r2SCAN+rVV10 run on chalcopyrite SnZnAs₂ (space group I4̄2d) finished: bulk modulus = 65 GPa
GW (G0W0@r2SCAN) run on αII-VO₅P finished: computed band gap = 4.02 eV